DFT results

Sr5YTe6 (No. 12)
functional: r2SCAN+rVV10
average atomic basin volume of strontium from Bader analysis: 20.4 Å3
average atomic basin volume of yttrium from Bader analysis: 17.8 Å3
average atomic basin volume of tellurium from Bader analysis: 50.4 Å3

Pd6GeSi2 (P-62m)
functional: DFT-r2SCAN
average atomic basin volume of palladium from Bader analysis: 15.9 Å3
average atomic basin volume of germanium from Bader analysis: 12.0 Å3
average atomic basin volume of silicon from Bader analysis: 11.3 Å3

Ca2PdSn3 (No. 8)
functional: DFT-r2SCAN
average net Bader charge per Ca atom: 1.37 e
average net Bader charge per Pd atom: -1.09 e
average net Bader charge per Sn atom: -0.55 e

Sc3NiCu2 (No. 65)
functional: DFT-r2SCAN
N(E_F): 0.60 per eV per atom